Relaxed structures from a DFT study of CH3 adsorbed on Si-terminated IrSi(011) (axes b < a < c) precovered with 19.1 Ir per nm²

They can include metastable forms and reference structures, such as a clean host or a free molecule. Learned potentials proposed many of the starting structures, and made any amorphous part.

A slab (CH3Ir78Si48), relaxed in rev-vdW-DF2 with the first 48 atoms held:
130
Lattice="13.176 0 0 -5.5698 11.9409 0 0 0 25" pbc="T T F"
Si 6.923 2.416 6
Si -0.296 2.818 6
Si 2.237 5.401 6
Si 8.194 5.803 6
Si -2.449 8.386 6
Si 3.507 8.788 6
Si 6.04 11.371 6
Si -1.179 11.774 6
Ir 0.398 0.6 6.788
Ir 4.62 2.107 6.788
Ir 8.888 3.585 6.788
Ir -0.066 5.092 6.788
Ir 4.201 6.571 6.788
Ir 8.423 8.078 6.788
Ir -0.485 9.556 6.788
Ir 3.737 11.063 6.788
Ir 6.696 0.194 7.05
Ir 10.963 1.672 7.05
Ir 2.009 3.179 7.05
Ir 6.277 4.657 7.05
Ir -2.677 6.164 7.05
Ir 1.59 7.643 7.05
Ir 5.812 9.15 7.05
Ir -3.096 10.628 7.05
Si 2.703 0.961 7.837
Si 8.66 1.364 7.837
Si 11.193 3.947 7.837
Si 3.973 4.349 7.837
Si 6.506 6.932 7.837
Si -0.713 7.334 7.837
Si 1.82 9.917 7.837
Si 7.777 10.319 7.837
Si 12.434 0.724 8.916
Si 5.215 1.126 8.916
Si 7.747 3.709 8.916
Si 0.528 4.111 8.916
Si 3.061 6.694 8.916
Si 9.018 7.096 8.916
Si -1.625 9.68 8.916
Si 4.331 10.082 8.916
Ir 10.131 0.415 9.704
Ir 1.222 1.894 9.704
Ir 5.444 3.401 9.704
Ir 9.712 4.879 9.704
Ir 0.758 6.386 9.704
Ir 5.025 7.864 9.704
Ir -3.929 9.371 9.704
Ir 0.339 10.849 9.704
Ir 7.536 1.534 9.911
Ir -1.837 7.508 9.911
Ir -1.371 3.009 10.047
Ir 2.866 4.5 9.973
Ir 7.09 5.934 9.951
Ir 2.437 8.98 10.049
Ir 6.664 10.465 9.966
Ir -2.285 11.904 9.95
Si -1.229 5.345 10.731
Si 2.583 11.312 10.74
Si 3.539 2.247 10.781
Si 9.494 2.657 10.81
Si 4.837 5.619 10.831
Si 7.339 8.222 10.782
Si 0.122 8.631 10.807
Si -4.547 11.593 10.833
Si 8.575 5.054 11.74
Si -0.794 11.029 11.741
Si 0.091 2.005 11.825
Si 1.346 5.408 11.821
Si 3.908 7.973 11.836
Si 5.17 11.391 11.825
Si 6.086 2.6 11.851
Si -3.289 8.575 11.851
Ir 2.062 3.214 12.548
Ir 6.812 0.391 12.568
Ir 10.907 1.696 12.64
Ir -2.572 6.369 12.57
Ir 1.531 7.656 12.629
Ir 5.88 9.204 12.571
Ir -0.609 4.199 12.688
Ir 3.212 10.159 12.698
Ir 8.254 2.837 12.841
Ir 6.307 4.898 12.781
Ir -1.118 8.809 12.836
Ir -3.061 10.87 12.77
Ir 4.251 1.444 12.906
Ir 3.594 5.787 12.899
Ir 8.052 7.418 12.9
Ir 7.428 11.786 12.922
Si 8.882 0.638 13.735
Si -0.49 6.613 13.723
Si 4.431 3.633 13.754
Si 8.241 9.605 13.766
Si 2.044 1.063 13.875
Si 5.857 7.035 13.884
Si 10.625 3.72 14.004
Si 1.263 9.675 13.991
Ir 8.766 5.111 14.119
Ir -0.588 11.07 14.121
Ir 0.001 2.186 14.437
Ir 3.796 8.106 14.446
Ir 11.063 0.593 15.085
Ir 2.271 4.044 15.104
Ir 1.701 6.543 15.096
Ir 6.06 10.009 15.131
Ir -0.212 4.729 15.243
Ir 6.708 2.257 15.291
Ir -2.662 8.202 15.303
Ir 3.59 10.692 15.254
Ir 6.36 5.047 15.514
Ir -2.949 10.996 15.507
Ir -5.355 11.802 15.812
Ir 4.581 0.79 15.994
Ir -2.568 5.514 15.993
Ir 8.378 6.731 16.017
Ir 1.232 11.493 15.998
Ir 8.86 1.302 16.079
Ir 2.181 1.674 16.096
Ir 11.028 2.955 16.119
Ir 4.526 3.31 16.072
Ir 3.968 5.887 16.067
Ir -0.497 7.272 16.071
Ir 6.009 7.681 16.101
Ir 1.674 8.927 16.111
Ir 8.347 9.274 16.075
Ir 8.552 3.88 16.37
Ir -0.802 9.834 16.378
C 3.749 6.14 18.102
H 3.687 7.216 18.323
H 2.824 5.632 18.412
H 4.613 5.705 18.623

A slab (CH3Ir78Si48), relaxed in rev-vdW-DF2 with the first 48 atoms held:
130
Lattice="13.176 0 0 -5.5698 11.9409 0 0 0 25" pbc="T T F"
Si 6.923 2.416 6
Si -0.296 2.818 6
Si 2.237 5.401 6
Si 8.194 5.803 6
Si -2.449 8.386 6
Si 3.507 8.788 6
Si 6.04 11.371 6
Si -1.179 11.774 6
Ir 0.398 0.6 6.788
Ir 4.62 2.107 6.788
Ir 8.888 3.585 6.788
Ir -0.066 5.092 6.788
Ir 4.201 6.571 6.788
Ir 8.423 8.078 6.788
Ir -0.485 9.556 6.788
Ir 3.737 11.063 6.788
Ir 6.696 0.194 7.05
Ir 10.963 1.672 7.05
Ir 2.009 3.179 7.05
Ir 6.277 4.657 7.05
Ir -2.677 6.164 7.05
Ir 1.59 7.643 7.05
Ir 5.812 9.15 7.05
Ir -3.096 10.628 7.05
Si 2.703 0.961 7.837
Si 8.66 1.364 7.837
Si 11.193 3.947 7.837
Si 3.973 4.349 7.837
Si 6.506 6.932 7.837
Si -0.713 7.334 7.837
Si 1.82 9.917 7.837
Si 7.777 10.319 7.837
Si 12.434 0.724 8.916
Si 5.215 1.126 8.916
Si 7.747 3.709 8.916
Si 0.528 4.111 8.916
Si 3.061 6.694 8.916
Si 9.018 7.096 8.916
Si -1.625 9.68 8.916
Si 4.331 10.082 8.916
Ir 10.131 0.415 9.704
Ir 1.222 1.894 9.704
Ir 5.444 3.401 9.704
Ir 9.712 4.879 9.704
Ir 0.758 6.386 9.704
Ir 5.025 7.864 9.704
Ir -3.929 9.371 9.704
Ir 0.339 10.849 9.704
Ir 7.523 1.527 9.91
Ir -1.84 7.499 9.915
Ir -2.268 11.926 9.943
Ir -1.37 2.994 10.02
Ir 2.86 4.497 10.048
Ir 7.106 5.946 9.972
Ir 2.438 8.974 10.023
Ir 6.67 10.482 10.003
Si -1.209 5.311 10.703
Si 2.564 11.309 10.727
Si 3.515 2.254 10.842
Si 9.478 2.654 10.789
Si 4.882 5.603 10.807
Si 7.329 8.235 10.761
Si 0.127 8.639 10.751
Si -4.503 11.602 10.781
Si -0.781 11.063 11.748
Si 0.13 2.003 11.817
Si 8.561 5.008 11.782
Si 1.317 5.337 11.823
Si 3.895 7.952 11.809
Si -3.312 8.519 11.829
Si 5.133 11.325 11.802
Si 6.052 2.582 11.876
Ir 10.894 1.634 12.548
Ir -2.629 6.289 12.492
Ir 1.507 7.602 12.539
Ir 6.789 0.397 12.603
Ir 5.883 9.163 12.599
Ir -0.658 4.158 12.7
Ir -1.112 8.742 12.745
Ir 3.19 10.135 12.669
Ir -3.053 10.812 12.692
Ir 2.049 3.237 12.757
Ir 6.313 4.841 12.81
Ir 3.589 5.745 12.798
Ir 7.393 11.724 12.79
Ir 4.213 1.397 12.946
Ir 8.281 2.813 12.863
Ir 8.031 7.344 12.86
Si -0.518 6.523 13.633
Si 8.933 0.55 13.668
Si 8.194 9.569 13.732
Si 4.362 3.615 13.793
Si 5.804 6.985 13.813
Si 2.031 0.925 13.93
Si 10.531 3.594 13.946
Si 1.24 9.572 13.935
Ir -0.59 10.93 14.119
Ir 8.77 5.091 14.253
Ir -0.061 2.065 14.381
Ir 3.689 8.024 14.394
Ir 11.086 0.397 14.99
Ir 1.559 6.447 15.002
Ir -3.123 7.554 15.025
Ir 6.596 2.032 15.231
Ir 5.856 9.767 15.21
Ir -0.403 4.656 15.266
Ir 3.459 10.578 15.25
Ir 1.971 3.793 15.406
Ir -2.898 10.189 15.402
Ir 6.321 4.771 15.546
Ir 3.853 5.542 15.544
Ir -5.245 11.433 15.471
Ir -0.75 7.299 15.887
Ir 4.389 0.547 15.963
Ir 8.835 1.146 15.983
Ir 10.953 2.784 16.032
Ir 1.494 8.797 16.05
Ir 8.102 8.882 15.995
Ir 4.415 3.101 16.056
Ir 5.79 7.362 16.073
Ir 1.174 11.431 16.113
Ir 2.04 1.371 16.172
Ir 10.535 5.329 16.291
Ir 8.478 3.65 16.413
Ir 8.152 6.341 16.359
Ir -0.763 9.852 16.674
C -1.561 9.85 18.562
H -2.312 9.054 18.666
H -1.997 10.826 18.814
H -0.691 9.649 19.211

A slab (CH3Ir78Si48), relaxed in rev-vdW-DF2 with the first 48 atoms held:
130
Lattice="13.176 0 0 -5.5698 11.9409 0 0 0 25" pbc="T T F"
Si 6.923 2.416 6
Si -0.296 2.818 6
Si 2.237 5.401 6
Si 8.194 5.803 6
Si -2.449 8.386 6
Si 3.507 8.788 6
Si 6.04 11.371 6
Si -1.179 11.774 6
Ir 0.398 0.6 6.788
Ir 4.62 2.107 6.788
Ir 8.888 3.585 6.788
Ir -0.066 5.092 6.788
Ir 4.201 6.571 6.788
Ir 8.423 8.078 6.788
Ir -0.485 9.556 6.788
Ir 3.737 11.063 6.788
Ir 6.696 0.194 7.05
Ir 10.963 1.672 7.05
Ir 2.009 3.179 7.05
Ir 6.277 4.657 7.05
Ir -2.677 6.164 7.05
Ir 1.59 7.643 7.05
Ir 5.812 9.15 7.05
Ir -3.096 10.628 7.05
Si 2.703 0.961 7.837
Si 8.66 1.364 7.837
Si 11.193 3.947 7.837
Si 3.973 4.349 7.837
Si 6.506 6.932 7.837
Si -0.713 7.334 7.837
Si 1.82 9.917 7.837
Si 7.777 10.319 7.837
Si 12.434 0.724 8.916
Si 5.215 1.126 8.916
Si 7.747 3.709 8.916
Si 0.528 4.111 8.916
Si 3.061 6.694 8.916
Si 9.018 7.096 8.916
Si -1.625 9.68 8.916
Si 4.331 10.082 8.916
Ir 10.131 0.415 9.704
Ir 1.222 1.894 9.704
Ir 5.444 3.401 9.704
Ir 9.712 4.879 9.704
Ir 0.758 6.386 9.704
Ir 5.025 7.864 9.704
Ir -3.929 9.371 9.704
Ir 0.339 10.849 9.704
Ir 7.534 1.539 9.914
Ir -1.841 7.504 9.903
Ir -2.281 11.914 9.946
Ir 2.865 4.497 9.999
Ir 7.097 5.942 9.953
Ir 2.432 8.984 10.038
Ir 6.669 10.467 9.97
Ir -1.363 3.007 10.051
Si -1.228 5.346 10.726
Si 2.571 11.321 10.732
Si 3.526 2.249 10.831
Si 9.498 2.657 10.814
Si 4.85 5.624 10.825
Si 7.348 8.221 10.8
Si 0.114 8.638 10.796
Si -4.537 11.597 10.825
Si 8.585 5.065 11.749
Si -0.786 11.068 11.738
Si 0.129 2.005 11.838
Si 1.361 5.406 11.825
Si 3.903 7.988 11.815
Si -3.284 8.575 11.849
Si 5.16 11.384 11.817
Si 6.074 2.614 11.869
Ir 6.804 0.42 12.588
Ir 10.921 1.679 12.632
Ir -2.56 6.373 12.56
Ir 1.532 7.666 12.595
Ir 5.865 9.194 12.552
Ir 2.07 3.259 12.654
Ir -0.603 4.197 12.676
Ir 3.194 10.176 12.684
Ir -3.052 10.866 12.743
Ir 8.264 2.847 12.844
Ir 6.325 4.913 12.774
Ir -1.107 8.82 12.829
Ir 3.618 5.808 12.882
Ir 8.067 7.442 12.934
Ir 7.419 11.757 12.893
Ir 4.234 1.468 12.97
Si 8.907 0.638 13.717
Si -0.49 6.625 13.715
Si 4.421 3.674 13.799
Si 8.297 9.617 13.829
Si 5.871 7.033 13.898
Si 2.05 0.982 13.976
Si 10.629 3.697 13.978
Si 1.249 9.676 13.978
Ir 8.803 5.111 14.133
Ir -0.599 11.085 14.114
Ir 0.06 2.16 14.416
Ir 3.821 8.137 14.398
Ir 1.702 6.56 15.036
Ir 11.117 0.579 15.081
Ir 6.157 10.031 15.078
Ir 2.225 4.027 15.24
Ir -0.23 4.731 15.218
Ir 3.667 10.681 15.22
Ir 6.742 2.252 15.332
Ir -2.656 8.245 15.341
Ir 6.452 5.03 15.52
Ir -2.951 10.941 15.495
Ir 4.032 5.802 15.735
Ir 1.302 11.466 15.933
Ir -2.555 5.524 16.025
Ir 8.395 6.747 16.026
Ir -5.325 11.896 16.046
Ir 4.645 0.731 16.061
Ir 8.908 1.286 16.057
Ir 11.061 2.948 16.09
Ir 4.556 3.285 16.094
Ir -0.487 7.273 16.061
Ir 5.992 7.657 16.111
Ir 1.71 8.909 16.083
Ir 2.318 1.73 16.243
Ir 8.333 9.236 16.2
Ir 8.593 3.854 16.393
Ir -0.757 9.852 16.362
H 7.814 10.687 17.259
C 0.871 1.165 17.554
H 0.181 1.991 17.796
H 1.289 0.683 18.45

A slab (CH3Ir78Si48), relaxed in rev-vdW-DF2 with the first 48 atoms held:
130
Lattice="13.176 0 0 -5.5698 11.9409 0 0 0 25" pbc="T T F"
Si 6.923 2.416 6
Si -0.296 2.818 6
Si 2.237 5.401 6
Si 8.194 5.803 6
Si -2.449 8.386 6
Si 3.507 8.788 6
Si 6.04 11.371 6
Si -1.179 11.774 6
Ir 0.398 0.6 6.788
Ir 4.62 2.107 6.788
Ir 8.888 3.585 6.788
Ir -0.066 5.092 6.788
Ir 4.201 6.571 6.788
Ir 8.423 8.078 6.788
Ir -0.485 9.556 6.788
Ir 3.737 11.063 6.788
Ir 6.696 0.194 7.05
Ir 10.963 1.672 7.05
Ir 2.009 3.179 7.05
Ir 6.277 4.657 7.05
Ir -2.677 6.164 7.05
Ir 1.59 7.643 7.05
Ir 5.812 9.15 7.05
Ir -3.096 10.628 7.05
Si 2.703 0.961 7.837
Si 8.66 1.364 7.837
Si 11.193 3.947 7.837
Si 3.973 4.349 7.837
Si 6.506 6.932 7.837
Si -0.713 7.334 7.837
Si 1.82 9.917 7.837
Si 7.777 10.319 7.837
Si 12.434 0.724 8.916
Si 5.215 1.126 8.916
Si 7.747 3.709 8.916
Si 0.528 4.111 8.916
Si 3.061 6.694 8.916
Si 9.018 7.096 8.916
Si -1.625 9.68 8.916
Si 4.331 10.082 8.916
Ir 10.131 0.415 9.704
Ir 1.222 1.894 9.704
Ir 5.444 3.401 9.704
Ir 9.712 4.879 9.704
Ir 0.758 6.386 9.704
Ir 5.025 7.864 9.704
Ir -3.929 9.371 9.704
Ir 0.339 10.849 9.704
Ir 7.523 1.527 9.909
Ir -1.84 7.499 9.914
Ir -2.268 11.926 9.943
Ir -1.37 2.994 10.02
Ir 2.86 4.497 10.048
Ir 7.106 5.946 9.971
Ir 2.438 8.974 10.023
Ir 6.67 10.482 10.004
Si -1.21 5.312 10.703
Si 2.564 11.309 10.728
Si 3.515 2.255 10.841
Si 9.478 2.654 10.789
Si 4.882 5.604 10.806
Si 7.329 8.235 10.762
Si 0.127 8.639 10.752
Si -4.502 11.602 10.782
Si -0.781 11.063 11.749
Si 0.13 2.003 11.816
Si 8.561 5.009 11.782
Si 1.317 5.337 11.822
Si 3.896 7.953 11.809
Si -3.312 8.52 11.829
Si 5.133 11.325 11.802
Si 6.053 2.583 11.876
Ir 10.894 1.635 12.549
Ir -2.629 6.291 12.493
Ir 1.508 7.602 12.539
Ir 6.788 0.397 12.602
Ir 5.883 9.164 12.602
Ir -0.658 4.159 12.7
Ir -1.112 8.742 12.747
Ir 3.19 10.137 12.67
Ir -3.052 10.813 12.696
Ir 2.049 3.238 12.756
Ir 6.313 4.843 12.81
Ir 3.589 5.746 12.797
Ir 7.394 11.724 12.79
Ir 4.214 1.398 12.945
Ir 8.28 2.813 12.863
Ir 8.031 7.345 12.86
Si -0.516 6.522 13.632
Si 8.932 0.551 13.668
Si 8.195 9.57 13.734
Si 4.362 3.615 13.792
Si 5.805 6.985 13.815
Si 2.031 0.927 13.928
Si 10.532 3.595 13.945
Si 1.24 9.571 13.934
Ir -0.589 10.93 14.121
Ir 8.77 5.091 14.252
Ir -0.061 2.066 14.38
Ir 3.69 8.025 14.394
Ir 11.086 0.399 14.99
Ir 1.56 6.449 15.003
Ir -3.124 7.557 15.025
Ir 6.596 2.033 15.234
Ir 5.856 9.769 15.212
Ir -0.403 4.658 15.266
Ir 3.458 10.579 15.251
Ir 1.97 3.794 15.405
Ir -2.898 10.192 15.407
Ir 6.32 4.771 15.546
Ir 3.853 5.542 15.543
Ir -5.245 11.434 15.471
Ir -0.75 7.302 15.886
Ir 4.392 0.547 15.965
Ir 8.836 1.148 15.984
Ir 10.953 2.786 16.032
Ir 1.494 8.799 16.049
Ir 8.102 8.884 15.998
Ir 4.413 3.101 16.056
Ir 5.79 7.363 16.074
Ir 1.176 11.432 16.118
Ir 2.042 1.372 16.17
Ir 10.534 5.332 16.29
Ir 8.478 3.651 16.413
Ir 8.151 6.343 16.358
Ir -0.763 9.854 16.678
C -1.562 9.835 18.566
H -2.284 9.015 18.673
H -2.031 10.797 18.814
H -0.686 9.666 19.216

A slab (CH3Ir78Si48), relaxed in rev-vdW-DF2 with the first 48 atoms held:
130
Lattice="13.176 0 0 -5.5698 11.9409 0 0 0 25" pbc="T T F"
Si 6.923 2.416 6
Si -0.296 2.818 6
Si 2.237 5.401 6
Si 8.194 5.803 6
Si -2.449 8.386 6
Si 3.507 8.788 6
Si 6.04 11.371 6
Si -1.179 11.774 6
Ir 0.398 0.6 6.788
Ir 4.62 2.107 6.788
Ir 8.888 3.585 6.788
Ir -0.066 5.092 6.788
Ir 4.201 6.571 6.788
Ir 8.423 8.078 6.788
Ir -0.485 9.556 6.788
Ir 3.737 11.063 6.788
Ir 6.696 0.194 7.05
Ir 10.963 1.672 7.05
Ir 2.009 3.179 7.05
Ir 6.277 4.657 7.05
Ir -2.677 6.164 7.05
Ir 1.59 7.643 7.05
Ir 5.812 9.15 7.05
Ir -3.096 10.628 7.05
Si 2.703 0.961 7.837
Si 8.66 1.364 7.837
Si 11.193 3.947 7.837
Si 3.973 4.349 7.837
Si 6.506 6.932 7.837
Si -0.713 7.334 7.837
Si 1.82 9.917 7.837
Si 7.777 10.319 7.837
Si 12.434 0.724 8.916
Si 5.215 1.126 8.916
Si 7.747 3.709 8.916
Si 0.528 4.111 8.916
Si 3.061 6.694 8.916
Si 9.018 7.096 8.916
Si -1.625 9.68 8.916
Si 4.331 10.082 8.916
Ir 10.131 0.415 9.704
Ir 1.222 1.894 9.704
Ir 5.444 3.401 9.704
Ir 9.712 4.879 9.704
Ir 0.758 6.386 9.704
Ir 5.025 7.864 9.704
Ir -3.929 9.371 9.704
Ir 0.339 10.849 9.704
Ir 7.531 1.533 9.921
Ir 7.099 5.941 9.931
Ir -1.842 7.499 9.925
Ir -2.271 11.915 9.949
Ir -1.36 3.015 10.021
Ir 2.864 4.506 10.024
Ir 2.437 8.979 10.028
Ir 6.671 10.473 10.017
Si 2.575 11.306 10.726
Si 3.522 2.25 10.817
Si 9.506 2.666 10.76
Si -1.233 5.337 10.755
Si 4.864 5.625 10.796
Si 7.331 8.216 10.805
Si 0.122 8.631 10.794
Si -4.506 11.598 10.809
Si 8.581 5.07 11.741
Si 0.12 2.031 11.82
Si 1.331 5.388 11.827
Si 3.913 7.976 11.814
Si -0.786 11.015 11.764
Si 5.156 11.355 11.82
Si 6.062 2.568 11.853
Si -3.294 8.551 11.861
Ir 10.901 1.689 12.549
Ir 6.791 0.371 12.585
Ir -2.575 6.344 12.631
Ir 1.525 7.647 12.574
Ir 2.089 3.244 12.674
Ir -0.604 4.206 12.728
Ir 6.283 4.868 12.714
Ir 5.892 9.205 12.657
Ir 3.202 10.146 12.681
Ir 8.259 2.8 12.773
Ir 3.587 5.775 12.823
Ir -1.118 8.775 12.833
Ir -3.055 10.853 12.755
Ir 7.408 11.763 12.839
Ir 4.252 1.401 12.923
Ir 8.061 7.374 12.901
Si 8.925 0.586 13.661
Si 4.396 3.635 13.747
Si 8.186 9.609 13.743
Si -0.48 6.56 13.759
Si 2.064 1.024 13.896
Si 5.878 6.955 13.874
Si 10.599 3.659 13.967
Si 1.265 9.604 13.994
Ir 8.751 5.026 14.109
Ir -0.566 11.01 14.167
Ir -0.015 2.097 14.391
Ir 3.836 8.05 14.383
Ir 11.075 0.455 14.982
Ir 1.711 6.468 15.001
Ir 6.633 1.983 15.171
Ir 3.546 10.599 15.231
Ir 2.104 3.887 15.307
Ir -2.561 8.184 15.28
Ir 5.937 9.761 15.305
Ir -0.335 4.647 15.358
Ir 6.497 4.807 15.523
Ir -2.935 10.837 15.499
Ir 4.041 5.61 15.573
Ir -5.376 11.56 15.596
Ir 8.847 1.187 15.988
Ir 11.032 2.808 16.048
Ir 4.518 3.133 16
Ir 8.343 9.064 15.994
Ir 4.549 0.598 16.111
Ir 2.122 1.476 16.142
Ir 8.669 6.539 16.098
Ir -0.475 7.168 16.111
Ir 6.197 7.356 16.102
Ir 1.661 8.795 16.09
Ir 1.248 11.37 16.091
Ir 8.61 3.723 16.362
Ir -0.779 9.752 16.448
Ir -2.432 5.28 16.729
C -2.024 5.511 18.712
H -1.113 4.94 18.947
H -1.874 6.575 18.949
H 10.295 5.103 19.267

A slab (Ir78Si48), relaxed in rev-vdW-DF2 with the first 48 atoms held:
126
Lattice="13.176 0 0 -5.5698 11.9409 0 0 0 25" pbc="T T F"
Si 6.923 2.416 6
Si -0.296 2.818 6
Si 2.237 5.401 6
Si 8.194 5.803 6
Si -2.449 8.386 6
Si 3.507 8.788 6
Si 6.04 11.371 6
Si -1.179 11.774 6
Ir 0.398 0.6 6.788
Ir 4.62 2.107 6.788
Ir 8.888 3.585 6.788
Ir -0.066 5.092 6.788
Ir 4.201 6.571 6.788
Ir 8.423 8.078 6.788
Ir -0.485 9.556 6.788
Ir 3.737 11.063 6.788
Ir 6.696 0.194 7.05
Ir 10.963 1.672 7.05
Ir 2.009 3.179 7.05
Ir 6.277 4.657 7.05
Ir -2.677 6.164 7.05
Ir 1.59 7.643 7.05
Ir 5.812 9.15 7.05
Ir -3.096 10.628 7.05
Si 2.703 0.961 7.837
Si 8.66 1.364 7.837
Si 11.193 3.947 7.837
Si 3.973 4.349 7.837
Si 6.506 6.932 7.837
Si -0.713 7.334 7.837
Si 1.82 9.917 7.837
Si 7.777 10.319 7.837
Si 12.434 0.724 8.916
Si 5.215 1.126 8.916
Si 7.747 3.709 8.916
Si 0.528 4.111 8.916
Si 3.061 6.694 8.916
Si 9.018 7.096 8.916
Si -1.625 9.68 8.916
Si 4.331 10.082 8.916
Ir 10.131 0.415 9.704
Ir 1.222 1.894 9.704
Ir 5.444 3.401 9.704
Ir 9.712 4.879 9.704
Ir 0.758 6.386 9.704
Ir 5.025 7.864 9.704
Ir -3.929 9.371 9.704
Ir 0.339 10.849 9.704
Ir 7.522 1.528 9.909
Ir -1.838 7.499 9.912
Ir -2.268 11.925 9.942
Ir -1.369 2.994 10.022
Ir 7.108 5.947 9.976
Ir 2.438 8.975 10.024
Ir 6.669 10.482 9.999
Ir 2.862 4.495 10.05
Si -1.209 5.313 10.7
Si 2.563 11.312 10.728
Si 9.477 2.653 10.792
Si 4.885 5.602 10.808
Si 7.33 8.239 10.756
Si 0.125 8.639 10.756
Si -4.51 11.605 10.783
Si 3.518 2.247 10.855
Si -0.79 11.051 11.745
Si 0.133 2.004 11.818
Si 8.562 5.008 11.785
Si 1.32 5.338 11.822
Si 3.896 7.955 11.808
Si -3.309 8.519 11.828
Si 5.138 11.335 11.801
Si 6.054 2.589 11.879
Ir -2.625 6.294 12.491
Ir 1.51 7.605 12.539
Ir 6.792 0.412 12.605
Ir 10.899 1.642 12.555
Ir 5.885 9.169 12.589
Ir -0.654 4.161 12.695
Ir 3.194 10.142 12.668
Ir -3.064 10.806 12.673
Ir 2.055 3.235 12.753
Ir 6.313 4.845 12.818
Ir 3.589 5.748 12.793
Ir -1.109 8.751 12.755
Ir 7.397 11.734 12.805
Ir 8.286 2.823 12.872
Ir 8.031 7.346 12.854
Ir 4.221 1.395 12.977
Si -0.515 6.526 13.632
Si 8.936 0.556 13.664
Si 8.175 9.568 13.741
Si 4.358 3.625 13.801
Si 5.808 6.992 13.814
Si 2.032 0.908 13.948
Si 10.532 3.612 13.94
Si 1.257 9.571 13.944
Ir -0.571 10.952 14.117
Ir 8.772 5.107 14.26
Ir -0.05 2.079 14.385
Ir 3.699 8.031 14.389
Ir 11.085 0.414 14.997
Ir 1.558 6.465 15.005
Ir -3.142 7.579 15.024
Ir 6.596 2.06 15.224
Ir 5.863 9.781 15.197
Ir -0.397 4.662 15.261
Ir 3.473 10.591 15.251
Ir 1.981 3.815 15.402
Ir -2.95 10.21 15.377
Ir 3.857 5.56 15.541
Ir -5.256 11.47 15.501
Ir 6.328 4.793 15.557
Ir -0.757 7.335 15.866
Ir 4.38 0.567 15.956
Ir 8.834 1.168 15.978
Ir 10.957 2.809 16.027
Ir 8.092 8.905 16.022
Ir 4.42 3.125 16.07
Ir 5.791 7.38 16.074
Ir 1.522 8.807 16.057
Ir 1.183 11.456 16.08
Ir 2.038 1.404 16.185
Ir 10.547 5.359 16.284
Ir 8.491 3.675 16.425
Ir 8.153 6.359 16.369
Ir -0.779 9.898 16.509
